Computed values

We ran r2SCAN-D4/SMD//B3LYP-D4 on Ga-Sb bond breaking by HCl(aq) in GaSb modeled as a GaCl₂(H₂O)-SbH₂ cluster (3 extra explicit H2O, [preassociated etchant] = 1 M, via initial coordination of the entering group to the metal) (remark: this method missed its lab check; includes the metal's uptake of water; the metal may hold too few waters) and found that its G_rel of the product complex (25 °C, reference: infinitely separated reactants) is -11.0 kJ/mol.
We ran ωB97M-V/SMD//B3LYP-D4 on Si-Si bond cleavage in Si(OH)₃-SiH₃ (a cluster model of silicon) by F⁻ in aqueous solution (4 added explicit waters, c(etchant) = 1 mol/L, along the associative path) (remark: this method missed its lab check) and found that its G_rel of the product complex (25 °C, reference: infinitely separated reactants) is -94.7 kJ/mol.
We ran LC-ωPBE-D3(BJ)/SMD//B3LYP-D4 on the aqueous reaction of water with the SiO₂ model cluster Si(OSiH₃)₂(OH)-OSiH₃ that breaks the Si–O bond (neat H₂O, associative path, 3 added explicit H₂O) (remark: this method missed its lab check) and found that its G_rel of the product complex (25 °C, reference: infinitely separated reactants) is 26.4 kJ/mol.
When Si–Si bond cleavage in the silicon cluster model SiH₃-SiH₃ by HCl in water (direct mechanism with no adduct intermediate, 3 additional explicit waters, preformed etchant complex at 1 mol/L) is calculated with ωB97M-V/SMD//B3LYP-D4 (remark: this method missed its lab check; a structure keeps a stray imaginary mode), the G_rel of the product complex (25 °C, reference: infinitely separated reactants) is -44.2 kJ/mol.
We ran ωB97M-V/C-PCM//B3LYP-D4 on the aqueous cleavage of the Si-Si bond of Si(OSiH3)(SiH3)(OH)-SiH3 (a cluster model of silicon with oxygen) by HF2⁻ (3 added explicit waters, c(etchant) = 1 mol/L, along the associative path) (remark: this method missed its lab check) and found that its G_rel of the product complex (25 °C, reference: infinitely separated reactants) is -121.4 kJ/mol.
We ran LC-ωPBE-D3(BJ)/SMD//B3LYP-D4 on Si-O bond scission in Si(OH)₃-OSn(OH)₃ (Sn silicate cluster model) by aqueous F⁻ (3 added explicit waters, c(etchant) = 1 mol/L, along the associative path) (remark: this method missed its lab check; includes the metal's uptake of water; the metal may hold too few waters; forms with a further bridge, which can be much lower, were left out) and found that its G_rel of the product complex (25 °C, reference: infinitely separated reactants) is -30.1 kJ/mol.
When the attack of aqueous HO₂⁻ on the Si model cluster Si(OH)₃-SiH₃ that splits the Si–Si bond while preserving the anion's O–O linkage (3 added explicit waters, c(etchant) = 1 mol/L, along the associative path) is calculated with ωB97M-V/SMD//B3LYP-D4 (remark: this method missed its lab check), the G_rel of the product complex (25 °C, reference: infinitely separated reactants) is -99.8 kJ/mol.
When the aqueous cleavage of the Si-N bond of Si(NH2)3-NHSiH3 (a cluster model of silicon nitride) by water (helped by F⁻) (3 further explicit waters, etchant at 1 mol/L, associative path) is calculated with LC-ωPBE-D3(BJ)/SMD//B3LYP-D4 (remark: this method missed its lab check), the G_rel of the product complex (25 °C, reference: infinitely separated reactants) is -12.5 kJ/mol.